Simulation summary

[r²SCAN+rVV10] tricarbonyl(1,3-cyclohexadiene)ruthenium adsorbed on bare Co(0001), molecular adsorbate, areal density 1.19 nm⁻²: shortest bond from adsorbate Ru to surface Co = 2.57 Å, shortest bond from adsorbate O to surface Co = 2.16 Å, shortest bond from adsorbate C to surface Co = 1.85 Å, largest change in Ru-C bond length on adsorption = 0.252 Å, largest change in C-O bond length on adsorption = 0.101 Å, largest change in C-C bond length on adsorption = -0.014 Å